Within r2SCAN+rVV10, hexagonal francium mercury arsenide (FrHgAs) (No. 194) is found to have an ε_1 at 633 nm of 8.1 and an absorptive part ε_2 of the complex permittivity for 633 nm light of 6.3.

triclinic intermetallic Ti4Nb2Mo (No. 2) was studied in DFT-r2SCAN, where its ε_1 at 633 nm equals -5.6 and its absorptive part ε_2 of the complex permittivity for 633 nm light equals 22.

cubic intermetallic CuAgSn (No. 216) was studied in DFT-r2SCAN, where its ε_1 at 633 nm equals -12 and its absorptive part ε_2 of the complex permittivity for 633 nm light equals 3.5.

cubic intermetallic Y4PtGa12 (No. 229) was studied in DFT-r2SCAN, where its ε_1 at 633 nm equals -5.3 and its absorptive part ε_2 of the complex permittivity for 633 nm light equals 26.